DFT results

| crystal | symmetry | lab value | method | remark | energy of formation [eV per atom] |
|---|---|---|---|---|---|
| LaHf2Hg3In6 | C2/m | - | r2SCAN+SOC | - | -0.28 |
| AgMoTaW | Pm | - | r2SCAN+rVV10 | - | 0.34 |
| SnS2 | Fd-3m | SnS2 (P-3m1): formation enthalpy = -40 kcal/mol (298 K) | HSE06+D3(BJ) | doubtful: it includes the strain energy of another functional's geometry | -0.61 |
| CaCdAsH | P63mc | - | PBEsol+D3(BJ)-ATM | - | -0.61 |
| In3P2 | P-3m1 | - | DFT (PBEsol) | - | 0.06 |
| In2AlAs2Sb | Imm2 | - | BEEF-vdW | - | -0.21 |
| CaCd2Te5Zn2 | Imm2 | - | r2SCAN meta-GGA | - | -0.74 |
| Si9Sn | Imm2 | - | r2SCAN meta-GGA | - | 0.05 |
| As2Cs3Na3 | R-3m | - | r2SCAN+SOC | - | -0.46 |
| Ba2LuO6Sb | Fm-3m | - | HSE06 hybrid DFT | doubtful: it includes the strain energy of another functional's geometry | -2.76 |
| PtZnAgSb | F-43m | - | vdW-DF3-opt2 | - | 0.06 |
| LaSc4 | I4/mmm | - | PET-OMat-S (machine-learned potential) | - | 0.08 |
| GaGeNaO4 | I-4 | - | RPA@r2SCAN | - | -2.04 |
| GaTa | Cmcm | - | HSE06 hybrid DFT | - | -0.30 |
| LaOs2Al2B | P4/mmm | - | TM | - | -0.49 |
| KSr3Zn2 | P4mm | - | HSE06 hybrid DFT | doubtful: it includes the strain energy of another functional's geometry | 0.00 |
| MoS4Se2W2 | P-6m2 | - | HSE06+D3(BJ) | - | -0.91 |
| RhSiTi | P6_3/mmc | - | r2SCAN+D3(BJ) | - | -0.95 |
| LiNaS2 | P-6m2 | - | TPSS | - | -0.83 |
| Ca2N3Nb | C2/c | - | r2SCAN meta-GGA | - | -1.40 |
| AlHfSc | P4/nmm | - | SOGGA | - | -0.18 |
| Na2SnTe4Zn | I-4 | - | r2SCAN meta-GGA | - | -0.65 |
| AgCuY | C2/m | - | r2SCAN meta-GGA | - | -0.29 |
| Hg2Pb5S6Se | Imm2 | - | PET-OMat-S (machine-learned potential) | - | -0.31 |